{"formula": "a-InGaZnO4 at a low density of 5.53 g/cm³", "case": "Zn atom (bonded to 3 O and 1 H; to 4 O without the defect; 1.78 Å from the defect) at an O vacancy holding one H (charge -1; as H on metal; the missing O was bonded to 2 In, 1 Ga and 1 Zn; nearest metals Zn at 1.9 Å, Ga at 2.0 Å, In at 2.6 Å, In at 2.8 Å and Ga at 3.2 Å)", "xc": "r2SCAN", "remark": "such values missed their lab check; a learned potential made the glass; metals trap two of the electrons, and in HSE06 such forms are almost never as stable as charge +1", "C_Q (e²qQ/h) of ⁶⁷Zn [MHz]": -24.0, "quadrupolar asymmetry": 0.64}
{"formula": "a-In–Ga–Zn–O with cation ratio In:Ga:Zn = 5:1:3", "case": "Zn atom (bonded to 4 O; 3.95 Å from the defect) at interstitial H (charge -1; as H on metal; nearest metals In at 1.8 Å, Zn at 1.9 Å, In at 2.3 Å, Ga at 2.5 Å and Zn at 3.4 Å)", "xc": "LAK on r2SCAN geometries", "remark": "such values missed their lab check; a learned potential made the glass; usually not the lowest form at this charge", "C_Q (e²qQ/h) of ⁶⁷Zn [MHz]": 17.1}